TiZrPtS₆, two-dimensional crystal; HSE06; calculated smallest valence-to-conduction band gap at the same k-point 2.017 eV
LaGeAlTiO₆ [F-43m]; PBEsol; calculated smallest valence-to-conduction band gap at the same k-point 2.652 eV